Computed values

the Ta(110)/polar orthorhombic hafnia-structured HfO₂(210) interface was studied in r2SCAN+rVV10 (remark: this method failed a lab check: a work of adhesion's change between two substrates), where its work of separation equals 1.88 J/m², its work of adhesion (at most twice the metal's surface energy) equals 1.88 J/m² and its contact angle equals 110 degrees.

Within r2SCAN+rVV10, R-3m Y2C(0001) on Pbcn W2C(101) is found to have a work of separation of 3.35 J/m², a shortest distance across of 2.54 Å and a contact potential of -0.411 eV.

P63mc BeO(0001)A on Pnma SnSe(100) was studied in r2SCAN+rVV10, where its work of separation equals 0.535 J/m², its shortest distance across equals 2.18 Å and its interface dipole equals -1.07 eV.

Within r2SCAN+rVV10, ZrO₂(110) (Fm-3m) with an YF₃(010) (Pnma) overlayer is found to have a work of separation of 1.19 J/m², a shortest distance across of 2.05 Å and an interface dipole of 0.888 eV.

Within r2SCAN+rVV10, Fd-3m NdMg2(111) on R-3m CaCN2(11-20) (remark: this method failed a lab check: work of separation) is found to have a work of separation of 0.858 J/m².

Within r2SCAN+rVV10, BAs(110) (F-43m) with a Mo₃B₂(201) (P4/mbm) overlayer (remark: this method failed a lab check: work of separation) is found to have a work of separation of 2.52 J/m².

Ia-3 La2O3(110) on P-43m Cu3NbSe4(110) was studied in r2SCAN+rVV10, where its work of separation equals 0.954 J/m², its shortest distance across equals 1.86 Å and its interface dipole equals -1.51 eV.

Pmmn Cu3Sn(100) on Fm-3m Cu(110) was studied in r2SCAN+rVV10, where its work of separation equals 2.81 J/m², its shortest distance across equals 2.34 Å and its contact potential equals 0.163 eV.

Within r2SCAN+rVV10, CdO(100) (Fm-3m) with an Al(110) (Fm-3m) overlayer, coincidence cell 2 (remark: this method failed a lab check: work of separation) is found to have a work of separation of 1.63 J/m².

Within r2SCAN+rVV10, WS₂(0001) (P6₃/mmc) with a MgO₂H₂(0001) (P-3m1) overlayer is found to have a work of separation of 0.310 J/m², a shortest distance across of 2.76 Å and an interface dipole of -0.386 eV.

PdSe₂(001) (Pbca) with a Ba₃In₂O₆(001) (I4/mmm) overlayer was studied in r2SCAN+rVV10, where its work of separation equals 0.464 J/m², its shortest distance across equals 2.71 Å and its interface dipole equals -0.967 eV.

Within r2SCAN+rVV10, CuInSe₂(101) (I-42d) with a MgSiN₂(010) (Pna2₁) overlayer is found to have a work of separation of 0.964 J/m², a shortest distance across of 1.85 Å and an interface dipole of -0.620 eV.

BAs(110) (F-43m) with a TiW(100) (Fd-3m) [bcc (100)] overlayer was studied in r2SCAN+rVV10 (remark: this method failed a lab check: work of separation), where its work of separation equals 3.01 J/m².

DyCl₃(021) (Cmcm) with a CdCl₂(0001) (R-3m) overlayer was studied in r2SCAN+rVV10, where its work of separation equals 0.118 J/m², its shortest distance across equals 3.50 Å and its interface dipole equals 0.0342 eV.

Within r2SCAN+rVV10, MoS₂(0001) (P6₃/mmc) with a Cs(111) (Im-3m) overlayer (remark: this method failed a lab check: work of separation) is found to have a work of separation of 0.562 J/m².

Within r2SCAN+rVV10, ZrO₂(110) (Fm-3m) with a BaF₂(110) (Fm-3m) overlayer, coincidence cell 2 is found to have a work of separation of 1.09 J/m², a shortest distance across of 2.15 Å and an interface dipole of -1.44 eV.

MgF₂(110) (P4₂/mnm) with a RuO₂(110) (P4₂/mnm) overlayer was studied in r2SCAN+rVV10 (remark: this method failed a lab check: work of separation), where its work of separation equals 1.90 J/m².

Pm-3m TaIr3(100) on P42/nmc ZrO2(001) was studied in r2SCAN+rVV10 (remark: this method failed a lab check: work of separation), where its work of separation equals 2.88 J/m².

Ni₃Si(110) (Pm-3m) with a Cu(110) (Fm-3m) overlayer, coincidence cell 3 was studied in r2SCAN+rVV10, where its work of separation equals 4.96 J/m², its shortest distance across equals 2.48 Å and its contact potential equals 0.0606 eV.

Within r2SCAN+rVV10, Pnma Sr2Ge(100) on I-42d CuGaS2(103) is found to have a work of separation of 1.60 J/m², a shortest distance across of 2.25 Å and an interface dipole of -3.06 eV.

the Sc(0001)/YF₃(111) interface was studied in r2SCAN+rVV10 (remark: this method failed a lab check: a work of adhesion's change between two substrates), where its work of separation equals 1.43 J/m², its work of adhesion (at most twice the metal's surface energy) equals 1.43 J/m² and its contact angle equals 92.8 degrees.

Within r2SCAN+rVV10, AlInP₂(112) (P-4m2) [zincblende (110)] with a MgS(100) (Fm-3m) overlayer, coincidence cell 3 is found to have a work of separation of 0.336 J/m², a shortest distance across of 2.35 Å and an interface dipole of -1.08 eV.

F-43m ZnTe(110) on I-42d ZnSnSb2(110) was studied in r2SCAN+rVV10, where its work of separation equals 1.01 J/m², its shortest distance across equals 2.59 Å and its interface dipole equals 0.0250 eV.

Within r2SCAN+rVV10, BaHfN₂(001) (P4/nmm) with a SrF₂(111) (Fm-3m) overlayer is found to have a work of separation of 0.373 J/m², a shortest distance across of 2.73 Å and an interface dipole of 0.360 eV.

SrPd₅(10-10) (P6/mmm) with a W(110) (Im-3m) overlayer was studied in r2SCAN+rVV10, where its work of separation equals 4.56 J/m², its shortest distance across equals 2.53 Å and its contact potential equals -0.347 eV.

TmN(100) (Fm-3m) with a MgO(100) (Fm-3m) overlayer was studied in r2SCAN+rVV10, where its work of separation equals 0.608 J/m², its shortest distance across equals 2.59 Å and its interface dipole equals -0.315 eV.

ZrO₂(110) (Fm-3m) with a KTaO₃(110) (Pm-3m) overlayer was studied in r2SCAN+rVV10, where its work of separation equals 1.79 J/m², its shortest distance across equals 1.91 Å and its interface dipole equals 0.732 eV.

Within r2SCAN+rVV10, ZnS(110) (F-43m) with an YB₁₂(110) (Fm-3m) overlayer (remark: this method failed a lab check: work of separation) is found to have a work of separation of 1.60 J/m².

Within r2SCAN+rVV10, 4H SiC(10-10) with a HoRh(110) (Pm-3m) overlayer (remark: this method failed a lab check: work of separation) is found to have a work of separation of 3.32 J/m².

Within r2SCAN+rVV10, Pnma YCrO3(001) on Pnma LaCrO3(100) is found to have a work of separation of 3.69 J/m², a shortest distance across of 1.96 Å and an interface dipole of 0.130 eV.

Within r2SCAN+rVV10, P63/mmc Ru(10-11) on P6/mmm YCu5(10-10) is found to have a work of separation of 3.99 J/m², a shortest distance across of 2.44 Å and a contact potential of 1.62 eV.

Mg₂Ge(110) (Fm-3m) with a ZnTe(110) (F-43m) overlayer was studied in r2SCAN+rVV10, where its work of separation equals 1.25 J/m², its shortest distance across equals 2.46 Å and its interface dipole equals 0.413 eV.